{"compound": "hexagonal Ni6InSb", "space_group": "P-6m2, No. 187", "system": "neutral v(Ni) (site 1 of 2), 24-site supercell, all Δμ = 0 relative to the elemental phases", "method": "MACE-MPA-0 (machine-learned potential)", "formation energy [eV]": 0.62}
{"compound": "Ca2AgIn5", "space_group": "I4/mmm", "system": "neutral In vacancy (next to 4 Ca and 8 In), 32-atom cell", "method": "HSE03", "density of states within about 0.4 eV of the Fermi level [states/eV per atom]": 0.442}
{"compound": "orthorhombic Cu2SnTe3", "space_group": "Imm2, No. 44", "system": "Pb(Cu), 1-in-10 replacement", "method": "HSE06", "remark": "doubtful: it includes the strain energy of another functional's geometry", "substitution energy [eV]": 1.06}
{"compound": "tetragonal ordered WGe0.2Si1.8", "space_group": "I4mm, No. 107", "system": "Ti(W) (site 3 of 5), 10% Ti doping", "method": "r²SCAN", "density of states within about 0.4 eV of the Fermi level [states/eV per atom]": 0.186}